- α-cristobalite SiO2(101) with a single-silanol density of 4.9 nm⁻², band of the skeletal bend at CH bonded to two C and Hf (mixed with the skeletal bend at Hf bonded to 11 C and O; the highest in wavenumber of 3 such; 2 modes per cell) at the reacting site after the step O-H* + Hf(MeCp)2Me(OMe) → O-Hf(MeCp)2Me* + MeOH, 1.6 nm² cell: r2SCAN+rVV10 (remark: not checked against measurements; the product may have lower forms) infrared intensity (per cell, field normal to the surface) 0.6 km/mol
- H/Si(110) (H-capped everywhere but the reacting site), band of the Si-H stretch of SiH bonded to three Si (3 modes per cell) beside the reacting site before the step SiHCl3(g) → SiCl3* + H* (at two bonded surface atoms (bare Si and bare Si)), 1.3 nm² cell: r2SCAN+rVV10 (remark: not checked against measurements) infrared intensity (per cell, field normal to the surface) 31 km/mol